Simulation summary

We ran PET-OMat-S (machine-learned potential) on Mn substituting for Ag in Ba2RhAgN (P4/mmm) (1 in 6) and found that its substitution energy is 2.20 eV.
When a sulfur-for-arsenic substitution (SAs) (site 2 of 3) in Ga7P4As3 (No. 8) (1 in 9) is calculated with DFT (LDA) (remark: doubtful: it includes the strain energy of another functional's geometry), the substitution energy is 0.05 eV.
We ran DFT (LDA) on an indium-for-silicon substitution (InSi) in B20 NiSi (No. 198) (1 in 16) (remark: doubtful: it includes the strain energy of another functional's geometry) and found that its substitution energy is 0.81 eV.
When a niobium-for-molybdenum substitution (NbMo) in MoTiC2 (No. 166) (1 in 7) is calculated with DFT-PBEsol, the substitution energy is -1.10 eV.